Simulation summary

Crystal	Space group	Theory	Result
skutterudite Os4PrP12	-	r2SCAN	ε_2^inter(3 eV) 11; ε_2^inter(5 eV) 20
Mg3InN	Pm-3m	r2SCAN	ε_2^inter(3 eV) 7.2; ε_2^inter(5 eV) 9.2
SnIr8La3	R3m	r2SCAN	ε_2^inter(0.5 eV) 80; ε_2^inter(0.75 eV) 61; ε_2^inter(1 eV) 60; ε_2^inter(1.25 eV) 52; ε_2^inter(1.5 eV) 53; ε_2^inter(2 eV) 29
Pt2RhY5	Pbam	r2SCAN	ε_2^inter(3 eV) 8.9; ε_2^inter(5 eV) 7.6